| Crystal | Symmetry | System | Theory | Remark | Result |
|---|---|---|---|---|---|
| Pca2₁ HfO<sub>2</sub> with 6.25% Ta on cation sites and 3.12% N on anion sites | - | stress-free, one quasi-random Hf30Ta2O62N2 cell, single domain, axis 1 the long one and 3 along the polarization as counted from fluorite | DFT (LDA) | not checked against measurements | elastic constant C11 432 GPa; elastic constant C22 423 GPa; elastic constant C33 414 GPa; elastic constant C23 144 GPa; elastic constant C13 136 GPa; elastic constant C12 171 GPa |
| gas-phase reaction SiMe3(NHtBu) → SiMe3(NH2) + Me2C=CH2 | - | - | r²SCAN-D4//PBE0-D3(BJ) | not checked against measurements | reaction enthalpy at 298 K 58.0 kJ/mol |
| 3C-SiC | F-43m | Ta on C's site, charge +3, Ta relaxed off the site, like an interstitial beside a vacancy, no free-carrier scattering, 1e20 defects/cm³ | PBEsol (partly with r²SCAN force constants) + T-matrix and Boltzmann transport | the same calculation in r2SCAN missed its lab check on dopants that give free carriers; the defect's scattering is probably a little low; may not be converged in the phonon mesh | lattice thermal conductivity at 300 K (with only the defect's force-constant change) 169 W/(m K) |
| Si(100)-(2×1):H with one H per dimer atom versus amorphous SiO<sub>2</sub> with 4.1 OH nm⁻² | - | initial uptake of TiI4 with no inhibitor, precursor at 10 Pa | transition-state theory on rev-vdW-DF2//r²SCAN+rVV10 (no better than guessing on published processes) | this method missed its lab check on sticking probabilities; first steps on ideal surfaces, not a film's selectivity; one patch of a glass that a learned potential made; the limits are for a further step that takes 1 s or no time; the slab has a lower form; this approach missed its lab check on selectivity; uptake on SiO2 may be too low | lower limit of log10 of the uptake rate on H-terminated Si over that on SiO2 (250 °C) -13.9; lower limit of log10 of the uptake rate on H-terminated Si over that on SiO2 (400 °C) -10.6; lower limit of log10 of the uptake rate on H-terminated Si over that on SiO2 (550 °C) -8.5; upper limit of log10 of the uptake rate on H-terminated Si over that on SiO2 (250 °C) -8.1; upper limit of log10 of the uptake rate on H-terminated Si over that on SiO2 (400 °C) -6.1; upper limit of log10 of the uptake rate on H-terminated Si over that on SiO2 (550 °C) -4.8 |
| I2 adsorbed on Al-terminated γ-TiAl(110) | - | - | RPBE//rev-vdW-DF2 | the same calculation in rev-vdW-DF2 missed its lab check | adsorption energy (negative if bound) -0.90 eV; formation energy (against HI(g) and H2(g)) -0.83 eV |
| cleavage of the SiH–O bond in gas-phase Si(O)H | - | - | r²SCAN-D4//ωB97X-D3(BJ) | not checked against measurements | bond dissociation energy at 0 K 6.23 eV |
| Ru(MeCp)2 adsorbed on Ru(0001) | - | - | rev-vdW-DF2 | this method missed its lab check | adsorption energy (negative if bound) -1.30 eV; formation energy (against Ru(s), CH4(g) and H2(g)) 11.58 eV |
| gaseous PO(OH)⁺ | - | doublet, cation of: hydroxooxophosphorus | ωB97X-D3(BJ) | - | Hirshfeld charge on the P atom 0.87 e; Hirshfeld charge on the lone O on the central P -0.09 e; Hirshfeld charge on the hydroxo ligand 0.22 e; Hirshfeld spin population on the P atom 0.49; Hirshfeld spin population on the lone O on the central P 0.35; Hirshfeld spin population on the hydroxo ligand 0.16 |
| the gas-phase reaction AlH2(SiH3) → AlH + SiH4 | - | - | transition-state theory on r²SCAN-D4//PBE0-D3(BJ) | not checked against measurements | log10 of the high-pressure rate constant in s⁻¹ (200 °C) -6.3; log10 of the high-pressure rate constant in s⁻¹ (300 °C) -3.0; log10 of the high-pressure rate constant in s⁻¹ (400 °C) -0.8 |
| 1st intermediate of Si-O cleavage by aq. HF<sub>2</sub>⁻ (Si(OSiH<sub>3</sub>)<sub>2</sub>Cl-OSiH<sub>3</sub>, cluster model for SiO<sub>2</sub>) | - | 3 further explicit waters, etchant at 1 mol/L, associative path; at this point: adduct | ωB97M-V/SMD//B3LYP-D4 | - | Si-O Wiberg bond order (bond to the leaving group) 0.73; intrinsic atomic orbital charge on the central Si 1.82 e; intrinsic atomic orbital charge on the leaving O -1.01 e; Si-F Wiberg bond order (new bond) 0.47 |
| β-silicon nitride | P6<sub>3</sub>/m | complex of a P dopant on a Si site and an O dopant on a N site, charge +1, spin 1/2, on the N site with 3 Si at a mean 1.73 Å, about Cs symmetry, nucleus: O with 2 Si at 1.65 Å, part of the defect, 3.04 Å from the atom with the most spin | r²SCAN on HSE06 geometries | this charge is never the stable one | quadrupole coupling eQVzz/h of ¹⁷O -5.37 MHz; net spin on the atom (in its Voronoi cell) -0.001 electrons |
| a-GaZnO (Ga:Zn = 1:2) | - | 18 O atoms (those within 4 Å of the defect) at an O vacancy holding one H (charge -1; as H on metal; the missing O was bonded to 1 Ga and 3 Zn; nearest metals Zn at 1.5 Å, Zn at 1.6 Å, Zn at 1.8 Å, Zn at 2.0 Å and Zn at 3.3 Å) | DFT-r2SCAN | not checked against measurements; a learned potential made the glass; metals trap two of the electrons, and in HSE06 such forms are almost never as stable as charge +1; without the cell's charged background, about 0.2 eV higher per unit of positive charge | mean initial-state O 1s binding-energy shift (relative to the same atoms without the defect) 0.05 eV |